Simulation summary

hydroxylated cubic bixbyite In<sub>2</sub>O<sub>3</sub>(111) (3.4 bridging OH/nm²), surface In atom (bonded to 5 O; 1.5 Å below the adsorbate-free surface's top heavy atom) beside the adsorbed product of the step O-H* + InMe3 → O-InMe2* + CH4, coverage 0.56 per nm² by HSE06 ΔSCF on r2SCAN+rVV10 geometries (remark: its lab check passed, but had no case like this; its calibration, in a metal, may not carry over; the product may have lower forms) → core-level In 3d5/2 binding energy (from the vacuum level of the adsorbate-free surface, calibrated to one measured line) 448.80 eV
bare InP(110), surface In atom (bonded to 3 P, and to N of the adsorbate; 0.5 Å below the adsorbate-free surface's top heavy atom) beside intact adsorbed NH3, coverage 0.68 per nm² by r2SCAN ΔSCF on r2SCAN+rVV10 geometries (remark: its lab check passed, but had no case like this; its calibration, in a metal, may not carry over) → core-level In 3d5/2 binding energy (from the vacuum level of the adsorbate-free surface, calibrated to one measured line) 449.25 eV
bare In<sub>0.5</sub>Ga<sub>0.5</sub>As (110) substrate, surface In atom (bonded to 3 As, and to Cl of the adsorbate; 0.3 Å below the adsorbate-free surface's top heavy atom) beside reacted HCl (split into Cl (on In) and H (on As)), coverage 0.69 per nm² by PBEsol ΔSCF on r2SCAN+rVV10 geometries (remark: its lab check passed, but had no case like this; the alloy is an ordered stand-in; its calibration, in a metal, may not carry over; other products may be lower) → core-level In 3d5/2 binding energy (from the vacuum level of the adsorbate-free surface, calibrated to one measured line) 448.73 eV
bare InAs (110) substrate, surface In atom (bonded to 3 As, and to Cl of the adsorbate; 0.3 Å below the adsorbate-free surface's top heavy atom) beside the adsorbed product of the step MoO2Cl2 → MoO2Cl* + Cl*, coverage 0.64 per nm² by PBEsol ΔSCF on r2SCAN+rVV10 geometries (remark: its lab check passed, but had no case like this; its calibration, in a metal, may not carry over; the product may have lower forms) → core-level In 3d5/2 binding energy (from the vacuum level of the adsorbate-free surface, calibrated to one measured line) 449.08 eV
OCH<sub>3</sub>-terminated α-cristobalite SiO<sub>2</sub>(101) (4.9 OCH<sub>3</sub>/nm²), In atom (in C2H6In; bonded to 2 C, and to O of the surface) of reacted InMe3 (split into C2H6In (on O) and C2H6 (with CH3 from the slab, with no bond to the surface)), coverage 0.61 per nm² by HSE06 ΔSCF on r2SCAN+rVV10 geometries (remark: its lab check passed, but had no case like this; its calibration, in a metal, may not carry over; other products may be lower) → core-level In 3d5/2 binding energy (from the vacuum level of the adsorbate-free surface, calibrated to one measured line) 449.59 eV
clean, dimerized Si<sub>0.5</sub>Ge<sub>0.5</sub>(100) with p(2x2) dimer buckling, In atom (in CH3In; bonded to C, and to Si and Ge of the surface) of reacted InMe3 (split into CH3In (on Ge and Si), CH3 (on Ge) and CH3 (on Si)), coverage 0.82 per nm² by PBEsol ΔSCF on r2SCAN+rVV10 geometries (remark: its lab check passed, but had no case like this; one random arrangement of the alloy; its calibration, in a metal, may not carry over; other products may be lower) → core-level In 3d5/2 binding energy (from the vacuum level of the adsorbate-free surface, calibrated to one measured line) 449.21 eV